At the HSE06 ΔSCF on r2SCAN+rVV10 geometries level, a surface Hf atom (bonded to 6 O, and to O of the adsorbate; 1.6 Å below the adsorbate-free surface's top heavy atom) beside the adsorbed product of the step Ru(chd)(CO)3 → Ru(chd)(CO)2* + CO (chd = 1,3-cyclohexadiene) on monoclinic HfO₂(-111) hydroxylated to 2.3 bridged and 2.3 terminal OH groups/nm² (at a coverage of 0.76/nm²) (remark: its lab check passed, but had no case like this; its calibration, in a metal, may not carry over; the product may have lower forms; less sure for a transition metal in a compound) shows a Hf 4f7/2 core-level binding energy (CLBE, from the surface's pre-adsorption vacuum level, aligned to one measured peak) of 21.67 eV. According to PBEsol ΔSCF on r2SCAN+rVV10 geometries, a Hf atom (in Cl2HHf; bonded to H and 2 Cl, and to 2 O of the surface) of the adsorbed product of the step O-HfCl3* + H2 → O-HfHCl2* + HCl (earlier: HfCl4 binds at O-H and loses Cl as HCl) on α-cristobalite SiO2(101) with 4.9 single silanols per nm² (coverage 0.61 per nm²) (remark: its lab check passed, but had no case like this; its calibration, in a metal, may not carry over; the product may have lower forms; less sure for a transition metal in a compound) has a Hf 4f7/2 core-level binding energy (CLBE, from the surface's pre-adsorption vacuum level, aligned to one measured peak) of 22.42 eV. According to RPBE ΔSCF on r2SCAN+rVV10 geometries, a Hf atom (in C9H17HfN2; bonded to 2 N and 5 C, and to 2 O of the surface) of reacted HfCp(NMe2)3 (split into C9H17HfN2 (on Mo and O) and C2H6N (on Mo)) on Mo(110), with half a layer of O in threefold hollows (2×1) (coverage 0.89 per nm²) (remark: its lab check passed, but had no case like this; its calibration, in a metal, may not carry over; other products may be lower; less sure for a transition metal in a compound) has a Hf 4f7/2 BE (vs. EF, one-point calibration to experiment) of 15.86 eV. According to PBEsol ΔSCF on r2SCAN+rVV10 geometries, a Hf atom (bonded to 4 N, and to O of the surface) of intact adsorbed Hf(NMe2)4 on amorphous InGaZnO4 with 6.9 OH per nm² (coverage 0.86 per nm²) (remark: its lab check passed, but had no case like this; one small patch, and a learned potential made the glass; the surface is metastable, as it has a lower form; its calibration, in a metal, may not carry over; less sure for a transition metal in a compound) has a Hf 4f7/2 core-level binding energy (CLBE, from the surface's pre-adsorption vacuum level, aligned to one measured peak) of 19.87 eV. According to PBEsol ΔSCF on r2SCAN+rVV10 geometries, a Hf atom (in C9H24HfN3; bonded to 3 N, and to 2 O of the surface) of the adsorbed product of the step Hf(NEtMe)4 → Hf(NEtMe)3* + NEtMe* on clean (10-10) surface of wurtzite ZnO (at a coverage of 0.75/nm²) (remark: its lab check passed, but had no case like this; its calibration, in a metal, may not carry over; the product may have lower forms; less sure for a transition metal in a compound) has a Hf 4f7/2 core-level binding energy (CLBE, from the surface's pre-adsorption vacuum level, aligned to one measured peak) of 20.85 eV. At the r2SCAN ΔSCF on r2SCAN+rVV10 geometries level, a Hf atom (bonded to 10 C and 2 Cl, and to Ru of the surface) of intact adsorbed HfCp2Cl2 on clean Ru(0001) (at a coverage of 0.99/nm²) (remark: its lab check passed, but had no case like this; its calibration, in a metal, may not carry over; at best metastable, as a reacted form is lower; less sure for a transition metal in a compound) shows a Hf 4f7/2 BE (vs. EF, one-point calibration to experiment) of 16.23 eV. At the HSE06 ΔSCF on r2SCAN+rVV10 geometries level, a Hf atom (in Cl3Hf; bonded to 3 Cl, and to 3 N of the surface) of the adsorbed product of the step N-H* + HfCl4 → N-HfCl3* + HCl on amorphous Si3N4 with 4.3 NH2 and 4.3 NH per nm² (coverage 0.86 per nm²) (remark: its lab check passed, but had no case like this; one small patch, and a learned potential made the glass; the surface is metastable, as it has a lower form; its calibration, in a metal, may not carry over; the product may have lower forms; less sure, as electrons probably drifted into a level that the hole pulls down; less sure for a transition metal in a compound) shows a Hf 4f7/2 core-level binding energy (CLBE, from the surface's pre-adsorption vacuum level, aligned to one measured peak) of 20.83 eV. According to PBEsol ΔSCF on r2SCAN+rVV10 geometries, a Hf atom (in Cl3Hf; bonded to 3 Cl, and to 3 O of the surface) of the adsorbed product of the step HfCl4 → HfCl3* + Cl* on TiO₂(101) (anatase, clean surface) (at a coverage of 0.86/nm²) (remark: its lab check passed, but had no case like this; its calibration, in a metal, may not carry over; the product may have lower forms; less sure for a transition metal in a compound) has a Hf 4f7/2 core-level binding energy (CLBE, from the surface's pre-adsorption vacuum level, aligned to one measured peak) of 22.07 eV. At the RPBE ΔSCF on r2SCAN+rVV10 geometries level, a Hf atom (bonded to 4 Cl, and to 2 Ir of the surface) of intact adsorbed HfCl4 on clean Ir(111) (at a coverage of 0.98/nm²) (remark: its lab check passed, but had no case like this; its calibration, in a metal, may not carry over; less sure for a transition metal in a compound) shows a Hf 4f7/2 BE (vs. EF, one-point calibration to experiment) of 15.54 eV. According to r2SCAN ΔSCF on r2SCAN+rVV10 geometries, a Hf atom (bonded to 4 Cl, and to 3 O of the surface) of intact adsorbed HfCl4 on AlN(0001) with 0.75 ML OH and 0.25 ML H₂O together capping every top Al atom (at a coverage of 1.00/nm²) (remark: its lab check passed, but had no case like this; the slab has an unscreened polarization field; the surface is metastable, as it has a lower form; the slab's own field lowers the top's lines by roughly 0.55 eV against the substrate's; its calibration, in a metal, may not carry over; at best metastable, as a reacted form is lower; a bond of the surface opens; less sure for a transition metal in a compound) has a Hf 4f7/2 core-level binding energy (CLBE, from the surface's pre-adsorption vacuum level, aligned to one measured peak) of 21.88 eV. At the PBEsol ΔSCF on r2SCAN+rVV10 geometries level, a Hf atom (bonded to 2 Cl and 10 C) of intact adsorbed HfCp2Cl2 on clean Cu(111) (at a coverage of 1.14/nm²) (remark: its lab check passed, but had no case like this; its calibration, in a metal, may not carry over; a charge-transfer final state, so the main line may lie higher; less sure for a transition metal in a compound) shows a Hf 4f7/2 BE (vs. EF, one-point calibration to experiment) of 16.04 eV. According to PBEsol ΔSCF on r2SCAN+rVV10 geometries, a Hf atom (in Cl3Hf; bonded to 3 Cl, and to O of the surface) of the adsorbed product of the step O-H* + HfCl4 → O-HfCl3* + HCl on Si₀.₅Ge₀.₅(100) with OH and H coadsorbed at the Si and Ge sites, respectively, of every dimer, on alternate sides of the row (at a coverage of 0.82/nm²) (remark: its lab check passed, but had no case like this; one random arrangement of the alloy; its calibration, in a metal, may not carry over; the product may have lower forms; less sure, as electrons probably drifted into a level that the hole pulls down; less sure for a transition metal in a compound) has a Hf 4f7/2 core-level binding energy (CLBE, from the surface's pre-adsorption vacuum level, aligned to one measured peak) of 21.55 eV. At the r2SCAN ΔSCF on r2SCAN+rVV10 geometries level, a Hf atom (bonded to 4 Cl, and to 2 O of the surface) of intact adsorbed HfCl4 on bare amorphous Al₂O₃ substrate (at a coverage of 0.90/nm²) (remark: its lab check passed, but had no case like this; one small patch, and a learned potential made the glass; its calibration, in a metal, may not carry over; at best metastable, as a reacted form is lower; less sure for a transition metal in a compound) shows a Hf 4f7/2 core-level binding energy (CLBE, from the surface's pre-adsorption vacuum level, aligned to one measured peak) of 23.25 eV. According to RPBE ΔSCF on r2SCAN+rVV10 geometries, a Hf atom (in C6H18HfN3; bonded to 3 N, and to 3 N of the surface) of the adsorbed product of the step N-H* + Hf(NMe2)4 → N-Hf(NMe2)3* + HNMe2 on NH-terminated TiN(111) (1 ML of NH on the sites of the next N layer) (at a coverage of 1.08/nm²) (remark: its lab check passed, but had no case like this; an idealized termination; its calibration, in a metal, may not carry over; the product may have lower forms; less sure for a transition metal in a compound) has a Hf 4f7/2 BE (vs. EF, one-point calibration to experiment) of 15.42 eV. According to PBEsol ΔSCF on r2SCAN+rVV10 geometries, a Hf atom (in Cl3Hf; bonded to 3 Cl, and to 2 O of the surface) of the adsorbed product of the step HfCl4 → HfCl3* + Cl* on clean (0001) surface of hexagonal La₂O₃ (at a coverage of 0.83/nm²) (remark: its lab check passed, but had no case like this; its calibration, in a metal, may not carry over; the product may have lower forms; a little less sure, as it converged slowly; less sure for a transition metal in a compound) has a Hf 4f7/2 core-level binding energy (CLBE, from the surface's pre-adsorption vacuum level, aligned to one measured peak) of 20.46 eV. According to PBEsol ΔSCF on r2SCAN+rVV10 geometries, a Hf atom (bonded to 4 N, and to 3 Co of the surface) of intact adsorbed Hf(NEtMe)4 on bare CoSi2(111), ending in a Si-Co-Si trilayer (coverage 0.91 per nm²) (remark: its lab check passed, but had no case like this; its calibration, in a metal, may not carry over; less sure for a transition metal in a compound) has a Hf 4f7/2 BE (vs. EF, one-point calibration to experiment) of 15.65 eV. According to PBEsol ΔSCF on r2SCAN+rVV10 geometries, a Hf atom (in C11H22HfN3; bonded to 3 N and C, and to Ru and Al of the surface) of reacted HfCp(NMe2)3 (split into C11H22HfN3 (on Al and Ru) and H (on Ru)) on bare RuAl(110) (coverage 1.00 per nm²) (remark: its lab check passed, but had no case like this; its calibration, in a metal, may not carry over; other products may be lower; less sure for a transition metal in a compound) has a Hf 4f7/2 BE (vs. EF, one-point calibration to experiment) of 14.98 eV. According to r2SCAN ΔSCF on r2SCAN+rVV10 geometries, a Hf atom (in C6H18HfN3; bonded to 3 N, and to 3 O of the surface) of the adsorbed product of the step O-H* + Hf(NMe2)4 → O-Hf(NMe2)3* + HNMe2 on 4H-SiC(0001), with one OH on each top Si atom (coverage 1.02 per nm²) (remark: its lab check passed, but had no case like this; an idealized termination; its calibration, in a metal, may not carry over; the product may have lower forms; less sure for a transition metal in a compound) has a Hf 4f7/2 core-level binding energy (CLBE, from the surface's pre-adsorption vacuum level, aligned to one measured peak) of 20.37 eV. At the RPBE ΔSCF on r2SCAN+rVV10 geometries level, a Hf atom (in Cl3Hf; bonded to 3 Cl, and to 3 Rh of the surface) of the adsorbed product of the step HfCl4 → HfCl3* + Cl* on clean Rh(111) (at a coverage of 1.01/nm²) (remark: its lab check passed, but had no case like this; its calibration, in a metal, may not carry over; the product may have lower forms; less sure for a transition metal in a compound) shows a Hf 4f7/2 BE (vs. EF, one-point calibration to experiment) of 15.44 eV. According to r2SCAN ΔSCF on r2SCAN+rVV10 geometries, a Hf atom (in C6H18HfN3; bonded to 3 N, and to 2 O of the surface) of the adsorbed product of the step O-H* + Hf(NMe2)4 → O-Hf(NMe2)3* + HNMe2 on hydroxylated (111) surface of bixbyite-type In₂O₃ with a bridging OH coverage of 3.4 nm⁻² (at a coverage of 0.56/nm²) (remark: its lab check passed, but had no case like this; its calibration, in a metal, may not carry over; the product may have lower forms; less sure for a transition metal in a compound) has a Hf 4f7/2 core-level binding energy (CLBE, from the surface's pre-adsorption vacuum level, aligned to one measured peak) of 19.63 eV. According to RPBE ΔSCF on r2SCAN+rVV10 geometries, a Hf atom (bonded to 3 N and 5 C) of intact adsorbed HfCp(NMe2)3 on clean W(110) (at a coverage of 0.88/nm²) (remark: its lab check passed, but had no case like this; its calibration, in a metal, may not carry over; less sure for a transition metal in a compound) has a Hf 4f7/2 BE (vs. EF, one-point calibration to experiment) of 15.59 eV.